Calculated properties

orthorhombic Cu3SF2 [Imm2] was studied in DFT-r2SCAN, where its states at the Fermi level equals 0.32 per eV per atom.
NbMnFe4 [F-43m] was studied in DFT-r2SCAN, where its states at the Fermi level equals 0.43 per eV per atom.